Calculated properties

* CaZrB2O6 in #148: r²SCAN+rVV10 E_f -3.21 eV/atom
* Al2Te3 in #59: optB86b-vdW E_f -0.41 eV/atom [lab value: Al2Te3 (phase not stated): formation enthalpy = -78 kcal/mol (298 K, combustion microbomb calorimetry)]
* Ag9Cu31 in #1: r²SCAN E_f 0.09 eV/atom
* Ti5Co6Cu in P-3m1: r²SCAN E_f -0.32 eV/atom
* Pt5Mn3 in #65: r²SCAN E_f -0.64 eV/atom
* LuSiB in #187: r²SCAN E_f -0.68 eV/atom
* GaPt3Ni in #63: r²SCAN E_f -0.40 eV/atom
* Ag5Au5Zn2 in C2/m: r²SCAN E_f -0.10 eV/atom
* Zr5Hf3N8 in #166: r²SCAN E_f -1.92 eV/atom
* BaMg5Ag2 in Immm: r²SCAN E_f -0.15 eV/atom
* TiFePt2 in P4/mmm: r²SCAN E_f -0.76 eV/atom
* Zr7PtO16 in #1: r²SCAN E_f -3.24 eV/atom